Computed values

compound; space group; system; functional; remark; isotropic ²⁹Si hyperfine coupling a [MHz]; axial ²⁹Si hyperfine coupling b (A∥ = a + 2b) [MHz]
4H-SiC; P63mc; O on C's site next to S on C's site, 4H polytype, charge +1, spin 1/2, on the hexagonal site of C and the hexagonal site of C, about C1 symmetry, nucleus: Si with 3 C at 1.83 to 1.85 Å and 1 S at 2.17 Å, 4.55 Å from the atom with the most spin; PBEsol on HSE06 geometries; "probably depends on the cell's size; sensitive to the k-mesh; rough, as it's sensitive to the k-mesh; the isotropic part lacks core polarization"; -50.3; -1.07
Si; -; Zn–Li defect pair (Zn_Si–Liᵢ), charge 0, spin 1/2, about C1 symmetry, nucleus: Si with 4 Si at 2.36 to 2.37 Å, 7.69 Å from the atom with the most spin; DD-PBE0 on HSE06 geometries; "probably depends on the cell's size; the isotropic part lacks core polarization"; -5.98; -3.14